| crystal | space group | system | theory | result |
|---|---|---|---|---|
| YPtAlGe | Cmcm | -4.5% biaxial strain in the (001) plane, other dimensions held | r2SCAN | average DOS within approximately ±0.2 eV of the Fermi level 0.398 states/eV per atom |
| RuAl3Co2 | P3m1 | - | mTASK | average DOS within approximately ±0.2 eV of the Fermi level 0.543 states/eV per atom; spin polarisation in the vicinity of the Fermi level -44.26 %; highest spin moment of any atom 2.220 μB |